AgSe (space group Pbca, No. 61) was studied in HSE06 hybrid DFT, where its computed bandgap energy equals 1.2 eV.